DFT results

Compound, Space group, Case, Functional, Remark, Result
InK4Br2Cl3, C2/m, -, DFT-PBEsol, -, computed band gap 3.05 eV
Y4C2Te, R-3m, "(11-20) surface, 9.2 Å film", DFT-HSE06, -, work function φ 3.14 eV
thortveitite-type manganous pyrophosphate, -, "Fe_Mn center, on 1 of 8 sublattice sites", DFT-r2SCAN, not the ground state, computed width of the largest electronic gap close to E_F 1.157 eV; computed HOMO-LUMO energy gap ΔE_HL 1.157 eV
MgRuGa2, P21/c, "(010) surface, 11.1 Å film", DFT (LDA), doubtful: it includes the strain energy of another functional's geometry, surface energy σ 1.86 J m⁻²
CdAg4Ge2S7, Cc, "Te_S center (site 6 of 7), on 1 of 14 sublattice sites", DFT-PBEsol, -, computed width of the largest electronic gap close to E_F 0.606 eV; computed HOMO-LUMO energy gap ΔE_HL 0.606 eV
AlIn5NP5, Cm, "neutral Va_P center (site 3 of 5), 24-atom supercell, referenced to the pure elements", DFT-PBEsol, doubtful: it relaxed to a cell whose proportions differ from the given one's by over 8%, formation enthalpy 2.30 eV
(10-10) Pd7Pt2 surface, P-62m, 6.6 Å thick film, DFT-HSE06, -, computed band gap 0.00 eV
WNb4Ge3, C2/c, "neutral Va_W center, 32-atom host supercell", r2SCAN+SOC, -, N(E) within ~0.4 eV of E_F 0.557 states/eV per atom
(10-10) ordered In0.5Ga0.5O surface, R-3m, 4.3 Å thick film, DFT (LDA), doubtful: it includes the strain energy of another functional's geometry, surface energy σ 1.31 J m⁻²
Ni2PtZr2, P4/mbm, "Au_Pt center, on 1 of 6 sublattice sites", DFT-PBEsol, -, energy of substitution 0.63 eV
SbS2, -, "Te_S center (next to 1 Sb) in a sheet, on 1 of 20 sublattice sites", HSE03, "doubtful: the cells may differ in a second way, such as a distortion that only some of them made, so their differences needn't come from the stated change", ionization energy 5.21 eV
ordered NiSi0.125Ge0.875, R3, -, DFT-r2SCAN, -, crystal density 8.317 g/cm3; mean NN distance 2.395 Å; lattice constant a 6.596 Å; unit-cell parameter c 15.99 Å; mean bond length at the Si site for 7-fold coordination 2.413 Å; mean bond length at the Ge site for 7-fold coordination 2.504 Å